Q: What does r2SCAN+rVV10 give for orthorhombic Al1 H1 K1 Sb1 (Pmn2_1)?
A: The total magnetic moment per atom is 0.0 μB per atom.

Task: estimate the HSE06+D3 result for Pb3LaO4I (Cmcm).
Answer: total magnetic moment per atom 0.0 μB per atom

Q: What does HSE06+D3 give for chalcopyrite copper gallium sulfide (I-42d)?
A: The total magnetic moment per atom is 0.0 μB per atom.

Q: What does DFT-PBE give for monoclinic Ba3 N10 Ta5 (C2/m)?
A: The total magnetic moment per atom is 0.0 μB per atom.